| compound | space group | functional | remark | theoretical bandgap [eV] |
|---|---|---|---|---|
| Tl₂Sm₂NpS₆ | C2/m | HSE06 | 4f levels left out | 2.17 |
| Cs₅BiO₄F₂ | Amm2 | HSE06 | - | 3.73 |
| La₃Zn | Immm | r2SCAN | - | 0.00 |
| Na₂LaSmS₄ | P2/m | HSE06 | 4f levels left out | 3.22 |